Simulation summary

- Pt_5 cluster on the clean GaN(10-10) surface, energetically preferred 3D or upright adsorption geometry: r²SCAN+rVV10 shortest Pt-Pt distance within the cluster 2.48 Å, shortest distance to a surface N atom 1.97 Å, net Bader charge on the cluster -0.42 e, net Hirshfeld spin moment on the cluster 0.0 μB, adhesion energy against the free cluster frozen in this shape (positive if bound) 11.57 eV